{"compound": "hcp Ag", "space_group": "P63/mmc", "system": "+1% uniaxial strain along [0001]", "method": "SCC-DFTB (tight binding)", "remark": "without LO-TO splitting", "highest zone-center phonon frequency [cm⁻¹]": 106}